Calculated properties

HSE predicts that BaLa2In2Se7 (space group Pbam) has a calculated VBM–CBM gap of 1.5 eV.

HSE predicts that C24H42As2Br2Pd (space group P-1) has a calculated VBM–CBM gap of 3.3 eV.

HSE gives AgBi2SbS6 (space group R3, #146) a calculated VBM–CBM gap of 1.3 eV.

HSE gives PdTeBr2 (space group P-1, #2) a calculated VBM–CBM gap of 1.2 eV.

r²SCAN gives K2(NO2)(NO3) (space group P1, #1) a calculated VBM–CBM gap of 2.9 eV.

HSE gives W3MoTe8 (space group P-6m2, #187) a calculated VBM–CBM gap of 1.2 eV.

HSE predicts that NdBr2F (space group R3m) (remark: 4f levels left out) has a calculated VBM–CBM gap of 4.8 eV.

HSE predicts that Ba2HgS3 (space group Pnma, #62) has a calculated VBM–CBM gap of 2.4 eV.

HSE gives ZrTaO4 (space group I41md, #109) a calculated VBM–CBM gap of 0.8 eV.

HSE gives Mn3O5F (space group P2/m) a calculated VBM–CBM gap of 0.0 eV.

r2SCAN+rVV10 predicts that C24H22Na2O12P4 (space group P-1, #2) has a calculated VBM–CBM gap of 3.1 eV.

HSE predicts that melilite Sr2CoGe2O7 has a calculated VBM–CBM gap of 3.5 eV.

r²SCAN predicts that Mg6NiSn (space group P42cm, #101) has a calculated VBM–CBM gap of 0.0 eV.

HSE gives CaCo2Si4O12 (space group C2, #5) a calculated VBM–CBM gap of 2.8 eV.

r²SCAN gives Ca4Al5 (space group P63/mmc, #194) a calculated VBM–CBM gap of 0.0 eV.

HSE gives azoimide (space group Cc, #9) a calculated VBM–CBM gap of 5.4 eV.

HSE gives SrCuInS3 (space group P21/m, #11) a calculated VBM–CBM gap of 1.7 eV.

HSE gives W2NCl8 (space group P-1) a calculated VBM–CBM gap of 1.1 eV.

HSE gives C6H15SSb (space group P31c, #159) a calculated VBM–CBM gap of 4.9 eV.

HSE gives C4H5BK2O7 (space group P212121) a calculated VBM–CBM gap of 5.3 eV.

r²SCAN gives LaTc3O12 (space group R3c) a calculated VBM–CBM gap of 3.9 eV.

HSE predicts that Rb2Sc2ZrS6 (space group C2/m) has a calculated VBM–CBM gap of 2.5 eV.

r2SCAN+rVV10 gives Ba4RhAuZn2 (space group P-6m2, #187) a calculated VBM–CBM gap of 0.0 eV.

HSE gives magnesium indium selenide (space group R-3m, #166) a calculated VBM–CBM gap of 1.3 eV.